Computed values

Hg$_{3}$PoF$_{6}$ in P1 | rev-vdW-DF2 | density ρ 7.53 g/cm³
RbBiTi2O6 in P4/mmm | r2SCAN+rVV10 | density ρ 5.29 g/cm³ | cohesive energy of the solid 5.67 eV/atom
Ti6AuIn in Pm-3 | GGA-PBEsol | density ρ 7.48 g/cm³ | density of states at the Fermi level 1.07 per eV per atom
AuPO$_{4}$ in C2/c | vdW-DF3-opt2 | density ρ 5.81 g/cm³ | energy above the convex hull of competing phases -113 meV per atom
Y$_{3}$BCF in P$\bar{3}$m1 | r²SCAN | density ρ 4.78 g/cm³ | cohesive energy of the solid 5.83 eV/atom | density of states at the Fermi level 0.36 per eV per atom
In$_{2}$SrC$_{4}$ in P6/mmm | r2SCAN+rVV10 | density ρ 4.73 g/cm³ | energy above the convex hull of competing phases 97 meV per atom | cohesive energy of the solid 5.61 eV/atom | density of states at the Fermi level 0.23 per eV per atom
PtLa$_{3}$ in Cmcm | r²SCAN | density ρ 7.99 g/cm³ | cohesive energy of the solid 5.03 eV/atom
AuAg$_{3}$Ca$_{3}$P$_{2}$ in P$\bar{6}$2m | r²SCAN | density ρ 6.26 g/cm³ | cohesive energy of the solid 3.53 eV/atom | density of states at the Fermi level 0.525 per eV per atom
SnGaAu in P2$_{1}$3 | r2SCAN+rVV10 | density ρ 9.57 g/cm³ | energy above the convex hull of competing phases 104 meV per atom | cohesive energy of the solid 3.49 eV/atom | density of states at the Fermi level 0.47 per eV per atom
BeLiF$_{3}$ in R$\bar{3}$ | r2SCAN+rVV10 | density ρ 1.47 g/cm³ | energy above the convex hull of competing phases 68 meV per atom | cohesive energy of the solid 4.98 eV/atom
NiSi$_{2}$P$_{3}$ in Cmc2$_{1}$ | r²SCAN | density ρ 3.35 g/cm³ | energy above the convex hull of competing phases 52 meV per atom | cohesive energy of the solid 4.29 eV/atom | density of states at the Fermi level 0.40 per eV per atom
Mg2Rh4TlPb in P4/mmm | r²SCAN | density ρ 11.16 g/cm³ | energy above the convex hull of competing phases -4 meV per atom | cohesive energy of the solid 4.11 eV/atom | density of states at the Fermi level 0.18 per eV per atom